First-principles data

1. galena (lead sulfide), (110) surface, slab thickness = 12.5 Å: r2SCAN meta-GGA ionization potential 4.7 eV [expt.: PbS (Fm-3m): ionisation energy 5 eV (photoemission threshold)]
2. SnCd2HgS4 (space group I-4): DFT (PBEsol) energy of formation -0.4 eV per atom
3. ilmenite-type zinc metagermanate (space group R-3), Zn-site Pb, 1 of 8 replaced: DFT (PBEsol) substitution energy 2.5 eV
4. Ag<sub>4</sub>BiSb (space group F-43m), neutral interstitial N atom, pure-element reservoirs, 24-atom supercell: DFT-LDA (remark: doubtful: it includes the strain energy of another functional's geometry) defect formation energy 1.8 eV
5. NiCu<sub>2</sub>Sn<sub>4</sub>(001) slab (space group C2/m), slab thickness = 15.4 Å: r²SCAN+rVV10 density of states within about 0.2 eV of the Fermi level 0.373 states/eV per atom
6. Ti<sub>3</sub>Cu (space group P4/mmm): r2SCAN meta-GGA (remark: doubtful: the average over energy may be far from the value at the Fermi level itself, and can even change the other way) density of states within about 0.4 eV of the Fermi level 0.965 states/eV per atom
7. Pb<sub>3</sub>Sn<sub>2</sub>SeTe<sub>4</sub>(100) slab (space group I4/mmm), slab thickness = 6.7 Å: r2SCAN meta-GGA work function 4.3 eV
8. MgGa2GeN4 (space group I-42m): PBEsol+D3 hole mass (harmonic mean over directions) 0.502 m_e